Calculated properties

[r2SCAN] ZrCoRhSi2 [I-4m2]: volume = 14.3 Å³/atom
[r2SCAN] MgGa2S4 [I-42m]: bulk over shear modulus = 2.00, longitudinal sound speed = 5.00 km/s, transverse sound speed = 2.74 km/s, mean sound speed = 3.05 km/s, Debye temperature = 325 K, minimum lattice thermal conductivity = 0.74 W/(m K)
[r2SCAN+U] V2Cd2CuO8 [P-1]: energy above hull = 17 meV/atom, density = 5.06 g/cm³
[r2SCAN] Ca3RhGa3Ge2 [P-62m]: mean interband ε2 from 800 to 2500 nm = 18
[r2SCAN] Ge2ON2 [Cmc21]: electron density of states mass = 0.32 m_e, effective density of conduction states at 300 K = 4.5e+18 per cm³, distance to the next conduction band = 1.37 eV, hole mass = 3.7 m_e, hole density of states mass = 4.4 m_e, effective density of valence states at 300 K = 2.3e+20 per cm³
[r2SCAN] SnAuF [C2]: mean Bader charge (Au) = -0.49 e, mean Bader charge (Sn) = 1.30 e, mean Bader charge (F) = -0.80 e
[r2SCAN] ZrPt2Zn3 [P6/mmm]: shear modulus = 65.9 GPa, Young's modulus = 175 GPa, Poisson ratio = 0.33, density = 11.7 g/cm³, hydrostatic bulk modulus = 166 GPa, universal anisotropy index = 0.23
[r2SCAN] BaCa6 [C2/m]: nearest neighbours (Ca–Ca) = 3.87 Å, nearest neighbours (Ba–Ba) = 4.00 Å